Computed values

At the HSEsol level, Mg3ZnCd (space group Cm) (remark: doubtful: the cell and its end members may not have kept one structure) shows an energy of mixing from Mg3Zn2 and Mg3Cd2 in the Immm structure of 7.451 meV/atom.